Computed values

With DFT (PBEsol), we obtain for Ti2CN (space group R-3m) a lowest principal resistivity ρ_min at room temperature (phonon scattering only) of 11.69 μΩ-cm, a resistivity anisotropy ρ_max/ρ_min of 1.02, a resistivity due to phonon scattering at 77 K, calculated with Ziman's formula of 0.48 μΩ-cm, a temperature coefficient of the phonon-limited resistivity at room temperature of 0.509 % per K, a Drude relaxation time at room temperature of 10.5 fs and a plasma frequency (PBEsol) of 6.28 eV.
Calculations on Be2Mo (space group Fd-3m) with DFT (PBEsol) yield a lowest principal resistivity ρ_min at room temperature (phonon scattering only) of 18.03 μΩ-cm, a resistivity anisotropy ρ_max/ρ_min of 1.00, a resistivity due to phonon scattering at 77 K, calculated with Ziman's formula of 1.28 μΩ-cm, a temperature coefficient of the phonon-limited resistivity at room temperature of 0.449 % per K, a Drude relaxation time at room temperature of 25.7 fs and a plasma frequency (PBEsol) of 3.25 eV.
With DFT (PBEsol), we obtain for Co3ZrMgCaNaSi3 (space group P4/nmm) a lowest principal resistivity ρ_min at room temperature (phonon scattering only) of 27.83 μΩ-cm, a resistivity anisotropy ρ_max/ρ_min of 1.68, a resistivity due to phonon scattering at 77 K, calculated with Ziman's formula of 4.73 μΩ-cm, a temperature coefficient of the phonon-limited resistivity at room temperature of 0.375 % per K, a Drude relaxation time at room temperature of 15.0 fs and a plasma frequency (PBEsol) of 3.18 eV.